- N_O in low-density a-InGaZnO4 (5.24 g/cm³), oxygen site, original nearest neighbors: Ga 1.83 Å, Zn 1.98 Å, In 2.05 Å: DFT-r2SCAN (remark: a learned potential made the glass; not checked against measurements, and a related check on crystals missed; one site in one model) O vacancy filling energy relative to ½N2 (q = 0 empty, q = -1 filled, EF at the CBM, negative if exothermic) 0.81 eV, O vacancy filling energy relative to ½N2 (q = +2 empty, q = -1 filled, EF at the CBM, negative if exothermic) 0.23 eV
- substitutional F on the O site in amorphous In-Zn-O (In:Zn = 2:1), O site, originally CN = 3 with r(O–In) = 2.04, 2.05, 2.11 Å: DD-PBE0 (remark: a learned potential made the glass; not checked against measurements; one site in one model) O vacancy filling energy relative to ½F2 (q = 0 empty, q = +1 filled, EF at the CBM, negative if exothermic) -3.95 eV, O vacancy filling energy relative to ½F2 (q = +2 empty, q = +1 filled, EF at the CBM, negative if exothermic) -4.34 eV